DFT results

r2SCAN+U shifted to the HSE06 gap gives Sr2UPuO6 (space group P21/c) a refractive index extrapolated to infinite wavelength of 2.08, an electronic part of the relative permittivity (ε_el) of 4.34, a RI at 589 nm of 2.22, a long-wavelength birefringence of 0.021, a double refraction for 589 nm light of 0.046 and an energy at which direct absorption first reaches 1 per micrometre of 2.59 eV.
r2SCAN shifted to the HSE06 gap gives KNa2Tl3F6 (space group C2/m) a refractive index extrapolated to infinite wavelength of 1.84, an electronic part of the relative permittivity (ε_el) of 3.37, a RI at 589 nm of 1.90, a long-wavelength birefringence of 0.133, a double refraction for 589 nm light of 0.180 and an Abbe number of 16.